## MnP-type NiSi (101) twin boundary with Mn in place of Si, 0.99 solute atoms per nm²
r2SCAN results
remark: not checked against measurements; a lower structure may exist
E_seg at the most stable site vs. the same site type in bulk NiSi (negative if bound): -0.38 eV